Simulation summary

YAl3N4 in Cm, point defect Pb(Al), chemically ordered alloy, 2a site, 4 N neighbors, mean bond length 1.96 Å by HSE06 => minimum Pb–N interatomic distance in charge state +1 2.16 Å, off-center displacement of Pb (charge state +1) 0.06 Å, minimum Pb–N interatomic distance in charge state -1 2.28 Å, off-center displacement of Pb (charge state -1) 0.10 Å, minimum Pb–N interatomic distance in charge state -2 2.37 Å, off-center displacement of Pb (charge state -2) 0.29 Å